[r²SCAN with HSE06 band edges] PdSn3 on ZnO(0001) (remark: this method failed its lab check): n-type Schottky barrier = -0.27 eV, p-type Schottky barrier = 2.77 eV
[HSE] interstitial hydrogen segregated at the MoSi2(001)/Si(110) interface, 1.59·10¹⁴ at./cm² (remark: an idealized interface; the same calculation in r2SCAN failed its lab check): Schottky barrier height for electrons = 0.66 eV, barrier height for hole injection from the contact = 0.49 eV
[r²SCAN+rVV10] ZnSe(100)/CdSnP2(100) interface, lattice match 3 (remark: not checked against measurements): VBO (ZnSe − CdSnP2) = -0.08 eV, CBO (ZnSe − CdSnP2) = 0.86 eV
[r²SCAN] Nb3Ta/Al2O3 (remark: a learned potential made the glass; this method failed a lab check: effective work function on HfO₂): effective work function = 3.980 eV
[r²SCAN+rVV10 with HSE06 band edges] cubic CdSe(110)/YF3(010) interface: VBO (CdSe − YF3) = 4.76 eV, CBO (CdSe − YF3) = -4.17 eV
[r²SCAN+rVV10 with HSE06 band edges] I-42d AgInSe2(101) on P63mc AlN(11-20): VBO (AgInSe2 − AlN) = 1.19 eV, CBO (AgInSe2 − AlN) = -3.57 eV
[r²SCAN+rVV10] TiAl(110) deposited on ZnAs2(100) (remark: this method failed a lab check: work of separation): work of interfacial separation = 1.57 J/m2
[r²SCAN+rVV10] BiTeI on MoS2: binding energy per unit area = 13.41 meV/Å^2, interlayer separation = 3.549 Å, interface dipole = -0.066 eV
[a dielectric-dependent hybrid+SOC] La0.5Bi0.5ScO3/PbSn0.25Ti0.75O3 on PbSn0.25Ti0.75O3(001): VBO (La0.5Bi0.5ScO3 − PbSn0.25Ti0.75O3) = -0.054 eV, calculated bandgap of La0.5Bi0.5ScO3 = 3.793 eV, calculated bandgap of PbSn0.25Ti0.75O3 = 2.601 eV
[dielectric-dependent PBE0] SiO1.45N0.36/InAs heterojunction (remark: a learned potential made the glass; this method failed its lab check): calculated dielectric film band gap (Eg) = 7.398 eV
[r²SCAN with HSE06 band edges] InAlP2(110)/ZrCr2 interface (remark: this method failed its lab check): n-type Schottky barrier = 0.77 eV, p-type Schottky barrier = 1.46 eV
[r²SCAN+rVV10] ZrN(100) deposited on monoclinic HfO2(11-1): shortest nearest-neighbor distance across the interface = 2.10 Å, interface dipole = -0.73 eV
[r²SCAN+rVV10] P4/mbm YB4(100) on P63/mmc SrIn2P2(0001): shortest nearest-neighbor distance across the interface = 2.26 Å, interface dipole = -0.12 eV
[HSE06+SOC] Al0.375Ga0.625As/In0.125Al0.125Ga0.75As0.8125P0.1875 heterostructure, coherently strained to (001)-oriented GaAs: CBO (In0.125Al0.125Ga0.75As0.8125P0.1875 − Al0.375Ga0.625As) = -0.236 eV, VBO (Al0.375Ga0.625As − In0.125Al0.125Ga0.75As0.8125P0.1875) = -0.100 eV, calculated bandgap of Al0.375Ga0.625As = 1.812 eV, calculated bandgap of In0.125Al0.125Ga0.75As0.8125P0.1875 = 1.477 eV
[r²SCAN+rVV10] AgAlSe2(103)/AgAlS2(103) interface (remark: not checked against measurements): VBO (AgAlSe2 − AgAlS2) = 0.48 eV, CBO (AgAlSe2 − AgAlS2) = -0.27 eV
[r²SCAN+rVV10] Y5Ge3(10-10) deposited on zinc-blende BN(110): shortest nearest-neighbor distance across the interface = 2.26 Å, interface dipole = -1.30 eV